| Crystal | Symmetry | System | Method | Remark | Carbon-13 contact hyperfine coupling [MHz] | ¹³C anisotropic hyperfine parameter b (A∥ = a + 2b) [MHz] | Local spin population from Voronoi analysis [electrons] |
|---|---|---|---|---|---|---|---|
| 4H-SiC | #186 | B_C-Ge_Si complex, 4H polytype, charge 0, spin 1/2, on the hexagonal site of Si and the quasi-cubic site of C, about C1 symmetry, nucleus: C with 4 Si at 1.89 to 1.90 Å, 3.04 Å from the atom with the most spin | PBEsol on HSE06 geometries | - | 11.4 | 9.75 | 0.091 |
| diamond (C) | - | substitutional vanadium impurity, charge -1, spin 1, about Td symmetry, nucleus: C with 4 C at 1.49 to 1.56 Å, 2.57 Å from the atom with the most spin, mean of 12 alike | DD-PBE0 on HSE06 geometries | - | 18.7 | 1.36 | 0.018 |
| α-Al₂O₃ | #167 | C_Al-V_Al complex, charge 0, spin 1, about C1 symmetry, nucleus: C with 3 O at 1.28 to 1.29 Å, part of the defect, 6.87 Å from the atom with the most spin | DFT-HSE06 | the ground state is unsure | 0.00 | 0.36 | 0.000 |